{"formula": "K5HCl4", "sg": "R-3m", "xc": "HSE06 hybrid DFT", "calculated band gap [eV]": 4.70}
{"formula": "monoclinic IrPt₃Sn₄ intermetallic", "sg": "P2/m", "xc": "r2SCAN meta-GGA", "Drude plasma frequency [eV]": 6.56, "root mean square (RMS) electron velocity on the Fermi surface [×10⁵ m/s]": 9.31, "ρ0 × λ [×10⁻¹⁶ Ω m²]": 11.1, "smallest intraband plasma frequency [eV]": 5.25, "Drude plasma energy (maximum over directions) [eV]": 7.35, "ρ0λ along the best axis [×10⁻¹⁶ Ω m²]": 8.83}
{"formula": "monoclinic Nd₄Al₂O₉ (neodymium aluminum oxide)", "sg": "P2₁/c", "xc": "r²SCAN shifted to the HSE06 gap", "static refractive index n(0)": 1.84, "high-frequency relative permittivity": 3.40, "index of refraction at 589 nm": 1.87, "birefringence Δn at long wavelengths": 0.021, "birefringence (λ = 589 nm)": 0.022, "Abbe number (νd)": 45}
{"formula": "tetragonal KTl₂TaSe₄ (potassium thallium tantalum selenide)", "sg": "I4̄2m", "xc": "r²SCAN shifted to the HSE06 gap + SOC", "calculated onset–gap separation (E_onset − E_gap) [eV]": 0.22, "E_onset (direct absorption, α = 10/μm) [eV]": 3.07, "589 nm absorption coefficient due to k-conserving transitions [per μm]": 0.00, "limiting efficiency of a 0.5-micrometre-thick solar cell based on the direct absorption spectrum [%]": 7.1}
{"formula": "monoclinic manganomanganic oxide", "sg": "C2/m", "xc": "HSE06 hybrid DFT", "calculated band gap [eV]": 2.25}
{"formula": "monoclinic AgZrB₂O₆", "sg": "C2/c", "xc": "r2SCAN meta-GGA", "linear pressure coefficient of Eg [meV/GPa]": -1.7, "calculated dE_g/d ln V [eV]": 0.22, "calculated dE_g^dir/d ln V [eV]": -0.08, "d ln M/d ln V": 0.11, "incompressibility K [GPa]": 130}
{"formula": "Cd2PbAs2", "sg": "P-3m1", "xc": "r²SCAN+rVV10", "enthalpy of formation [eV atom⁻¹]": -0.17}
{"formula": "orthorhombic Zr₂TaRh₃ intermetallic", "sg": "Immm", "xc": "r2SCAN meta-GGA", "remark": "metallic, and in good metals electrons carry most of the heat", "bulk-to-shear modulus ratio": 2.99, "longitudinal wave velocity [km/s]": 5.14, "shear wave velocity [km/s]": 2.47, "average speed of sound [km/s]": 2.78, "Debye temp. [K]": 318, "minimum phonon thermal conductivity [W/mK]": 0.83}